First-principles data

Task: estimate the harmonic transition-state theory on rev-vdW-DF2 result for (CH3)3CNH2* → CH3C(CH2)(CH3)NH2* + H* on Rh(111) at a MeCp precoverage of 1.9 nm⁻² (1.57 nm² cell) (remark: this method missed its lab check on clean surfaces' barriers; may be too fast, as any rise to the separated fragments isn't counted).
Answer: log10 of the forward rate constant in s⁻¹ (200 °C) 4.8, log10 of the forward rate constant in s⁻¹ (300 °C) 6.1 and log10 of the forward rate constant in s⁻¹ (400 °C) 7.0